First-principles data

When an In atom (bonded to 5 O; 3.31 Å from the defect) at an O vacancy holding one H (charge +1; as H on metal; the missing O was bonded to 3 In and 1 Zn; nearest metals In at 2.1 Å, In at 2.2 Å, Zn at 2.4 Å, In at 2.8 Å and In at 3.4 Å) in amorphous In-Ga-Zn oxide (In:Ga:Zn = 10:1:1) is calculated with r²SCAN (remark: such values missed their lab check, which had only other elements; a learned potential made the glass), the quadrupole coupling constant C_Q of ¹¹⁵In is 304 MHz and the quadrupolar asymmetry parameter ηQ is 0.11.
We ran LAK on r²SCAN geometries on an In atom (bonded to 5 O; 3.47 Å from the defect) at interstitial H (charge +1; as a hydroxyl; nearest metals In at 2.6 Å, In at 2.6 Å, In at 2.9 Å, Ga at 3.1 Å and In at 3.1 Å) in amorphous InGaZnO4 of low density (5.24 g/cm³) (remark: such values missed their lab check, which had only other elements; a learned potential made the glass) and found that its quadrupole coupling constant C_Q of ¹¹⁵In is -282 MHz.
We ran LAK on r²SCAN geometries on an In atom (bonded to 5 O and 1 H; to 6 O without the defect; 2.29 Å from the defect) at an O vacancy holding one H (charge +1; as H on metal; the missing O was bonded to 3 In and 1 Zn; nearest metals In at 1.9 Å, In at 2.2 Å, In at 2.3 Å, Ga at 3.5 Å and Zn at 3.5 Å) in amorphous indium gallium zinc oxide with an atomic ratio of In:Ga:Zn = 2:1:1 (remark: such values missed their lab check, which had only other elements; a learned potential made the glass; includes a lasting rearrangement of the glass) and found that its quadrupole coupling constant C_Q of ¹¹⁵In is 278 MHz.
We ran HSE06 on r²SCAN geometries on an In atom (bonded to 5 O; 3.50 Å from the defect) at interstitial H (charge -1; as H on metal; nearest metals In at 1.8 Å, Zn at 1.8 Å, In at 2.8 Å, Zn at 2.8 Å and Zn at 3.0 Å) in amorphous indium gallium zinc oxide with an atomic ratio of In:Ga:Zn = 3:1:2 (remark: such values missed their lab check, which had only other elements; a learned potential made the glass; usually not the lowest form at this charge; includes a lasting rearrangement of the glass) and found that its quadrupole coupling constant C_Q of ¹¹⁵In is 308 MHz.
When an In atom (bonded to 7 O; to 6 O without the defect; 3.54 Å from the defect) at an O vacancy (charge +2; the missing O was bonded to 2 In and 1 Zn; nearest metals Zn at 2.0 Å, In at 2.4 Å, In at 2.5 Å, In at 3.4 Å and In at 3.5 Å) in amorphous indium gallium zinc oxide with an atomic ratio of In:Ga:Zn = 5:1:3 is calculated with HSE06 on r²SCAN geometries (remark: such values missed their lab check, which had only other elements; a learned potential made the glass), the quadrupole coupling constant C_Q of ¹¹⁵In is 152 MHz.
We ran r²SCAN on an In atom (bonded to 5 O; 3.20 Å from the defect) at interstitial H (charge -1; as H on metal; nearest metals Zn at 1.6 Å, Zn at 1.7 Å, Zn at 2.7 Å, Zn at 2.8 Å and In at 2.8 Å) in amorphous InZnO_x (In/Zn = 1/5) (remark: such values missed their lab check, which had only other elements; a learned potential made the glass; usually not the lowest form at this charge) and found that its quadrupole coupling constant C_Q of ¹¹⁵In is 64 MHz and its quadrupolar asymmetry parameter ηQ is 0.52.
We ran LAK on r²SCAN geometries on an In atom (bonded to 5 O at 2.06 to 2.22 Å) (the lower in coupling of 2 such) in amorphous In2O3 (defect-free, quenched sample 3) (remark: such values missed their lab check, which had only other elements; a learned potential made the glass) and found that its quadrupole coupling constant C_Q of ¹¹⁵In is -209 MHz.
We ran r²SCAN on an In atom (bonded to 5 O; 3.88 Å from the defect) at an O vacancy holding two H (charge +2; as one H on metal and a hydroxyl; the missing O was bonded to 2 In, 1 Ga and 1 Zn; nearest metals Ga at 1.7 Å, In at 2.2 Å, Zn at 2.6 Å, In at 2.7 Å and Ga at 3.7 Å) in amorphous indium gallium zinc oxide with an atomic ratio of In:Ga:Zn = 1:3:2 (remark: such values missed their lab check, which had only other elements; a learned potential made the glass) and found that its quadrupole coupling constant C_Q of ¹¹⁵In is -254 MHz and its quadrupolar asymmetry parameter ηQ is 0.35.
When an In atom (bonded to 5 O at 2.07 to 2.20 Å) in amorphous In-Ga-Zn oxide (In:Ga:Zn = 4:2:3) (defect-free, quenched sample 2) is calculated with r²SCAN with semicore states (remark: such values missed their lab check, which had only other elements; a learned potential made the glass), the quadrupole coupling constant C_Q of ¹¹⁵In is -188 MHz.
When an In atom (bonded to 5 O; 3.02 Å from the defect) at an O vacancy holding one H (charge +1; as H on metal; the missing O was bonded to 1 In and 3 Zn; nearest metals Zn at 1.9 Å, Zn at 2.0 Å, Zn at 2.1 Å, Zn at 2.7 Å and In at 3.0 Å) in amorphous InZnO_x (In/Zn = 1/1) is calculated with LAK on r²SCAN geometries (remark: such values missed their lab check, which had only other elements; a learned potential made the glass; includes a lasting rearrangement of the glass), the quadrupole coupling constant C_Q of ¹¹⁵In is 157 MHz.
When an In atom (bonded to 6 O; 3.62 Å from the defect) at an O vacancy (charge +2; the missing O was bonded to 2 In and 1 Ga; nearest metals In at 2.5 Å, In at 2.6 Å, Ga at 2.9 Å, Ga at 3.1 Å and In at 3.5 Å) in amorphous In-Ga oxide (In:Ga = 3:1) is calculated with HSE06 on r²SCAN geometries (remark: such values missed their lab check, which had only other elements; a learned potential made the glass; the sign means little, as η is near 1), the quadrupole coupling constant C_Q of ¹¹⁵In is -247 MHz.
We ran LAK on r²SCAN geometries on an In atom (bonded to 5 O at 2.07 to 2.27 Å) in amorphous indium gallium zinc oxide with an atomic ratio of In:Ga:Zn = 3:1:1 (defect-free quenched configuration #2) (remark: such values missed their lab check, which had only other elements; a learned potential made the glass) and found that its quadrupole coupling constant C_Q of ¹¹⁵In is 295 MHz.
We ran HSE06 on r²SCAN geometries on an In atom (bonded to 6 O; 2.95 Å from the defect) at interstitial H (charge -1; as a hydroxyl; nearest metals Zn at 2.3 Å, Ga at 2.4 Å, Zn at 2.9 Å, In at 2.9 Å and Ga at 3.0 Å) in amorphous indium gallium zinc oxide with an atomic ratio of In:Ga:Zn = 1:2:1 (remark: such values missed their lab check, which had only other elements; a learned potential made the glass; metals trap two of the electrons, and in HSE06 such forms are almost never as stable as charge +1; includes a lasting rearrangement of the glass) and found that its quadrupole coupling constant C_Q of ¹¹⁵In is -173 MHz.
We ran HSE06 on r²SCAN geometries on an In atom (bonded to 5 O; 2.45 Å from the defect) at interstitial H (charge -1; as a hydroxyl; nearest metals In at 2.4 Å, In at 2.4 Å, In at 2.5 Å, In at 2.9 Å and Ga at 3.0 Å) in amorphous indium gallium zinc oxide with an atomic ratio of In:Ga:Zn = 4:1:1 (remark: such values missed their lab check, which had only other elements; a learned potential made the glass; metals trap two of the electrons, and in HSE06 such forms are almost never as stable as charge +1; includes a lasting rearrangement of the glass) and found that its quadrupole coupling constant C_Q of ¹¹⁵In is 272 MHz.
When an In atom (bonded to 6 O; 3.65 Å from the defect) at an O vacancy (charge +2; the missing O was bonded to 1 In and 3 Zn; nearest metals In at 2.1 Å, Zn at 2.3 Å, Zn at 2.5 Å, Zn at 2.8 Å and Ga at 3.4 Å) in amorphous indium gallium zinc oxide with an atomic ratio of In:Ga:Zn = 1:1:2 is calculated with HSE06 on r²SCAN geometries (remark: such values missed their lab check, which had only other elements; a learned potential made the glass), the quadrupole coupling constant C_Q of ¹¹⁵In is -303 MHz.
When an In atom (bonded to 5 O at 2.09 to 2.18 Å) in amorphous In-Zn oxide (In:Zn = 1:2) (defect-free, quenched sample 1) is calculated with LAK on r²SCAN geometries (remark: such values missed their lab check, which had only other elements; a learned potential made the glass), the quadrupole coupling constant C_Q of ¹¹⁵In is 199 MHz.
We ran r²SCAN with semicore states on an In atom (bonded to 6 O at 2.08 to 2.21 Å) in amorphous indium gallium zinc oxide with an atomic ratio of In:Ga:Zn = 2:2:1 (defect-free quenched configuration #1) (remark: such values missed their lab check, which had only other elements; a learned potential made the glass) and found that its quadrupole coupling constant C_Q of ¹¹⁵In is 76 MHz.
When an In atom (bonded to 6 O at 2.14 to 2.27 Å) in amorphous indium gallium zinc oxide with an atomic ratio of In:Ga:Zn = 2:1:2 (defect-free quenched configuration #4) is calculated with r²SCAN (remark: such values missed their lab check, which had only other elements; a learned potential made the glass), the quadrupole coupling constant C_Q of ¹¹⁵In is 115 MHz and the quadrupolar asymmetry parameter ηQ is 0.64.
When an In atom (bonded to 6 O; 3.85 Å from the defect) at an O vacancy (charge +2; the missing O was bonded to 3 In and 1 Zn; nearest metals Zn at 2.5 Å, In at 2.6 Å, In at 2.7 Å, In at 2.7 Å and In at 3.0 Å) in amorphous InZnO_x (In/Zn = 5/1) is calculated with HSE06 on r²SCAN geometries (remark: such values missed their lab check, which had only other elements; a learned potential made the glass), the quadrupole coupling constant C_Q of ¹¹⁵In is 230 MHz.
We ran HSE06 on r²SCAN geometries on an In atom (bonded to 6 O at 2.06 to 2.43 Å) in amorphous InGaO_x (In/Ga = 1/1) (defect-free quenched configuration #2) (remark: such values missed their lab check, which had only other elements; a learned potential made the glass) and found that its quadrupole coupling constant C_Q of ¹¹⁵In is -221 MHz.